Simulation summary

formula & space group & case & method & remark & result \\
\hline
LiTiPb2O6 & R3 & - & SevenNet-0 (machine-learned potential) & - & Voigt–Reuss–Hill shear modulus 37.29 GPa; Hill Young's modulus E$_H$ 89.96 GPa; elastic stiffness constant C$_{11}$ 156.4 GPa; elastic stiffness constant C$_{12}$ 68.11 GPa; elastic stiffness constant C$_{13}$ 15.35 GPa; elastic stiffness constant C$_{33}$ 48.41 GPa \\
thorium chromium germanide ThCr$_2$Ge$_2$ & I4/mmm & - & r2SCAN & - & net magnetic moment μ 0.00 μ_B/atom \\
intermetallic Ru$_4$NiPt$_3$Al$_8$ & I4/mmm & - & WC & - & D(E) averaged from about 0.4 eV below to about 0.4 eV above E$_F$ 0.218 states/eV per atom \\
barium lanthanum magnesium sulfide BaLa$_2$MgS$_5$ & I4/mcm & - & r2SCAN & - & calculated E$_g$^dir 1.830 eV \\
H$_4$MnAs$_3$NS$_6$ & R3 & biaxial ε$_∥$ = +2.25%, (0001) plane & r²SCAN+rVV10 & - & net magnetic moment μ 0.33 μ_B/atom \\
hafnium nickel carbide Hf$_3$NiC & Cmcm & - & PET-OMAD-S (machine-learned potential) & - & bulk modulus 154 GPa \\
intermetallic TiWMn$_4$ & P-3m1 & - & HSE06 & - & D(E) averaged from about 0.4 eV below to about 0.4 eV above E$_F$ 0.817 states/eV per atom \\
intermetallic Sc$_2$Au & I4/mmm & - & r2SCAN & - & 589 nm reflectivity 52.16 %; refractive index n (λ = 589 nm) 1.746; refractive index n (λ = 193 nm) 1.735; absorption index k at 193 nm 2.331 \\
intermetallic TaRu$_2$Co & Pmm2 & - & r2SCAN & - & D(E) averaged from about 0.2 eV below to about 0.2 eV above E$_F$ 1.021 states/eV per atom \\
intermetallic Co$_2$PdFe$_9$ & P4/mmm & - & SevenNet-0 (machine-learned potential) & - & enthalpy of formation -0.09 eV/atom \\
ReTi$_2$S$_2$Se$_4$ & P3m1 & - & rev-vdW-DF2 & - & calculated E$_g$ 0.00 eV \\
Sn$_2$Si$_5$C & I-4 & biaxial ε$_∥$ = +1.2%, (001) plane & r2SCAN & - & energy difference ΔE with respect to the unstrained lattice 2.758 meV atom⁻¹; mean in-plane normal stress in the tension-positive convention 1.857 GPa \\
beta-lead monoxide & Pbcm & at p = 2 GPa & r²SCAN+D3(BJ) & - & electron effective mass 0.30 mₑ \\
strontium dioxide & C2/c & [010], [001] shear strain component = +0.75% & r2SCAN & - & energy difference ΔE with respect to the unstrained lattice 0.087 meV atom⁻¹; shear stress component 0.252 GPa \\
SrZrTeO$_6$ & P312 & - & PBEsol & - & V/N 14.7 Å3/atom \\
mercury tin sulfide HgSnS & Cmcm & at p = 1.5 GPa & HSE06 & - & calculated E$_g$ 0.00 eV \\
gallium orthoarsenate & C2/m & - & CHGNet 0.3.0+D3(BJ) (machine-learned potential) & doubtful: it relaxed to a cell whose proportions differ from the given one's by over 8% & Voigt–Reuss–Hill shear modulus 42.62 GPa; Hill Young's modulus E$_H$ 116.9 GPa; Poisson's ratio (Voigt–Reuss–Hill average) 0.371; aggregate compressional wave velocity V$_P$ 6.391 km s⁻¹; S-wave velocity of the polycrystalline material 2.895 km s⁻¹; Debye temperature from elastic constants 432.4 K \\
FePd2Ni & P2/m & - & vdW-DF-C09 & - & calculated E$_g$ 0.00 eV \\
Cs4Au2SbP & Amm2 & - & vdW-DF-cx & - & calculated E$_g$^dir 1.116 eV \\
SnPtSSe3 & P3m1 & +2.25% shear strain between [0001] and [11-20] & r²SCAN+D3(BJ) & - & mean distance to the closest neighbouring atom 2.569 Å; min. Pt–1NN distance 2.441 Å; maximum first-shell bond length around platinum 2.502 Å \\
intermetallic ScZr$_5$Co$_6$ & Immm & FM ordering & mBEEF & - & D(E) averaged from about 0.4 eV below to about 0.4 eV above E$_F$ 0.491 states/eV per atom; DOS spin polarization near E$_F$ 44.91 %; highest spin magnetic moment among all atomic sites 1.389 μ_B \\
Ir$_3$SiO$_8$ & Immm & constrained to the Ir$_3$RuO$_8$ lattice & HSE06 & - & calculated E$_g$ 0.00 eV \\
Y3La3Ta2O14 & C2 & - & MACE-MPA-0 (machine-learned potential) & - & bulk modulus 124 GPa \\
MgB2GeO6 & R-3 & - & r2SCAN & - & V/N 8.7 Å3/atom \\
intermetallic Rh$_5$Cu$_2$ & Immm & uniaxial [001] strain of -2.4% & r2SCAN & - & energy difference ΔE with respect to the unstrained lattice 7.265 meV atom⁻¹; uniaxial tensile stress (negative in compression) -7.479 GPa \\
indium bismuth arsenide In$_2$BiAs & P-4m2 & - & SevenNet-0+D3(BJ) (machine-learned potential) & - & enthalpy of formation 0.00 eV/atom \\
intermetallic Mn$_5$Ni & Amm2 & - & LAK & - & D(E) averaged from about 0.2 eV below to about 0.2 eV above E$_F$ 1.232 states/eV per atom \\
lithium magnesium tin selenide Li$_2$MgSnSe$_4$ & I-4 & - & r2SCAN & - & electron effective mass 0.35 mₑ \\
BeZn$_3$Se$_2$Te$_2$ & Pmm2 & - & SG4 & - & calculated E$_g$ 1.35 eV \\
calcium lutetium zirconium oxide CaLu$_2$ZrO$_6$ & R3 & - & MACE-MPA-0+D3(BJ) (machine-learned potential) & - & enthalpy of formation -3.69 eV/atom \\
Mg$_4$PbP$_2$Bi$_2$ & P4/mmm & - & PET-OMat-S (machine-learned potential) & - & enthalpy of formation -0.17 eV/atom \\
zirconium rhenium aluminum silicide Zr$_3$ReAl$_3$Si$_2$ & P-62m & uniaxial [0001] strain of +3% & M06-SX & - & calculated E$_g$ 0.00 eV \\